Computed values

compound & symmetry & case & method & remark & result \\
\hline
Si2N2O & Cmc21 & vacancy of N, charge 0, spin 1/2, about C1 symmetry, nucleus: Si with 1 O at 1.62 Å and 3 N at 1.72 to 1.73 Å, 3.04 Å from the atom with the most spin & PBEsol on HSE06 geometries & a lower, rearranged state exists; the state is in doubt & site spin magnetisation (Voronoi-cell integration) 0.009 electrons \\
diamond cubic Si & Fd-3m & Co on Si's site, charge -1, spin 1, about Cs symmetry, nucleus: Si with 1 Co at 2.31 Å and 3 Si at 2.33 to 2.38 Å, 2.31 Å from the atom with the most spin, mean of 2 alike & r2SCAN on HSE06 geometries & - & site spin magnetisation (Voronoi-cell integration) 0.045 electrons \\
alpha-quartz SiO2 & P3221 & N on O's site next to Sn on Si's site, charge 0, spin 1/2, about C1 symmetry, nucleus: Sn with 3 O at 1.91 to 1.92 Å and 1 N at 1.99 Å, part of the defect, 1.99 Å from the atom with the most spin & DFT-HSE06 & - & site spin magnetisation (Voronoi-cell integration) 0.000 electrons; PAW-sphere s spin population of the atom -0.010 electrons; atomic p spin population ρ$_{p}$ (PAW sphere) -0.010 electrons; d contribution to the site's PAW-sphere spin magnetisation 0.014 electrons; f-orbital spin population in the atom's PAW sphere 0.007 electrons \\
4H-SiC & - & nitrogen substituting for carbon next to fluorine in an interstitial position, 4H polytype, charge +1, spin 1/2, on the quasi-cubic site of C, about Cs symmetry, nucleus: Si with 4 C at 1.87 to 1.91 Å, 2.44 Å from the atom with the most spin & DFT-HSE06 & this charge is never the stable one & site spin magnetisation (Voronoi-cell integration) 0.000 electrons; PAW-sphere s spin population of the atom 0.002 electrons; atomic p spin population ρ$_{p}$ (PAW sphere) -0.004 electrons; d contribution to the site's PAW-sphere spin magnetisation 0.002 electrons \\
α-Al2O3 & R-3c & Fe on Al's site, charge 0, spin 5/2, about C3 symmetry, nucleus: Al with 6 O at 1.85 to 1.98 Å, 3.47 Å from the atom with the most spin, mean of 3 alike & DD-PBE0 on HSE06 geometries & - & site spin magnetisation (Voronoi-cell integration) 0.003 electrons \\
beta-Si$_{3}$N$_{4}$ & - & silicon-on-nitrogen antisite defect next to a nitrogen vacancy, charge -3, spin 1/2, on the N site with 3 Si at a mean 1.74 Å and the N site with 3 Si at a mean 1.74 Å, about C1 symmetry, nucleus: Si with 3 Si at 2.18 to 2.20 Å, part of the defect, 3.39 Å from the atom with the most spin & DFT-HSE06 & - & site spin magnetisation (Voronoi-cell integration) 0.042 electrons; PAW-sphere s spin population of the atom -0.002 electrons; atomic p spin population ρ$_{p}$ (PAW sphere) -0.005 electrons; d contribution to the site's PAW-sphere spin magnetisation 0.011 electrons \\
m-HfO$_{2}$ & - & fluorine substituting for oxygen next to nitrogen substituting for oxygen, charge +1, spin 1/2, on the O site with 3 Hf at a mean 2.08 Å and the O site with 3 Hf at a mean 2.08 Å, about C1 symmetry, nucleus: F with 3 Hf at 2.17 to 2.28 Å and 1 O at 2.48 Å, part of the defect, 2.76 Å from the atom with the most spin & r2SCAN on HSE06 geometries & this charge is never the stable one & site spin magnetisation (Voronoi-cell integration) 0.007 electrons \\
rutile SnO2 & P42/mnm & N on O's site, charge 0, spin 1/2, about C2v symmetry, nucleus: Sn with 6 O at 2.04 to 2.07 Å, 4.7 Å from the atom with the most spin & DD-PBE0 on HSE06 geometries & - & site spin magnetisation (Voronoi-cell integration) -0.001 electrons \\
bixbyite In$_{2}$O$_{3}$ & - & iron substituting for indium, charge 0, spin 5/2, on the In site with 6 O at a mean 2.19 Å, about C2 symmetry, nucleus: In with 6 O at 2.13 to 2.24 Å, 3.83 Å from the atom with the most spin, mean of 2 alike & DFT-HSE06 & - & site spin magnetisation (Voronoi-cell integration) 0.003 electrons; PAW-sphere s spin population of the atom 0.001 electrons; atomic p spin population ρ$_{p}$ (PAW sphere) 0.002 electrons; d contribution to the site's PAW-sphere spin magnetisation 0.001 electrons \\
zinc-blende SiGe & F-43m & vacancy of Ge, an ordered alloy, charge -1, spin 1/2, about Cs symmetry, nucleus: Si with 3 Ge at 2.42 to 2.47 Å, 3.33 Å from the atom with the most spin & PBEsol on HSE06 geometries & a lower, rearranged state exists; the state is in doubt; the ground state is unsure & site spin magnetisation (Voronoi-cell integration) 0.164 electrons \\
β-Ga2O3 & C2/m & C on O's site next to F on O's site, charge 0, spin 1/2, on the O site with 3 Ga at a mean 1.91 Å and the O site with 3 Ga at a mean 1.87 Å, about C1 symmetry, nucleus: F with 2 Ga at 1.89 to 2.14 Å, part of the defect, 2.99 Å from the atom with the most spin & r2SCAN on HSE06 geometries & this charge is never the stable one & site spin magnetisation (Voronoi-cell integration) 0.004 electrons \\
A-La$_{2}$O$_{3}$ & - & hydrogen in an interstitial position next to interstitial oxygen, charge 0, spin 1/2, about Cs symmetry, nucleus: La with 7 O at 2.32 to 2.68 Å, 2.32 Å from the atom with the most spin & DD-PBE0 on HSE06 geometries & this charge is never the stable one & site spin magnetisation (Voronoi-cell integration) 0.027 electrons \\
ordered Hf$_{0.5}$Zr$_{0.5}$O$_{2}$ & Pc & hydrogen in an interstitial position, polar orthorhombic phase, Hf and Zr in alternate (001) planes, charge 0, spin 1/2, about C1 symmetry, nucleus: Zr with 7 O at 2.05 to 2.25 Å, 3.53 Å from the atom with the most spin & r2SCAN on HSE06 geometries & this charge is never the stable one & site spin magnetisation (Voronoi-cell integration) 0.021 electrons \\
rutile TiO2 & P42/mnm & Cu on Ti's site, charge -1, spin 1, about D2h symmetry, nucleus: Ti with 6 O at 1.92 to 2.04 Å, 3.52 Å from the atom with the most spin, mean of 4 alike & r2SCAN on HSE06 geometries & - & site spin magnetisation (Voronoi-cell integration) 0.002 electrons \\
HfSiO$_{4}$ & I4$_{1}$/amd & nitrogen substituting for oxygen, charge +2, spin 1/2, about C1 symmetry, nucleus: Hf with 7 O at 2.01 to 2.46 Å and 1 N at 2.19 Å, 2.19 Å from the atom with the most spin & DFT-HSE06 & a lower, rearranged state exists & site spin magnetisation (Voronoi-cell integration) -0.007 electrons; d contribution to the site's PAW-sphere spin magnetisation -0.008 electrons \\
InGaZnO4 & P2/m & F on O's site next to interstitial F, Ga and Zn ordered in rows, charge +1, spin 1/2, on the O site with 2 Ga and 2 Zn at a mean 1.99 Å, about C1 symmetry, nucleus: Ga with 5 O at 1.89 to 2.09 Å, 3.5 Å from the atom with the most spin & DFT-HSE06 & - & site spin magnetisation (Voronoi-cell integration) -0.002 electrons; PAW-sphere s spin population of the atom -0.003 electrons; atomic p spin population ρ$_{p}$ (PAW sphere) -0.003 electrons; d contribution to the site's PAW-sphere spin magnetisation 0.003 electrons \\